The (110) surface plane of triclinic copper tungstate (6.9 Å thick) was studied in HISS (remark: not the ground state), where its largest spin moment on one atom equals 0.821 μB.

Within DFT-PBEsol, Gd2O3 [Ia-3] is found to have a largest spin moment on one atom of 6.854 μB.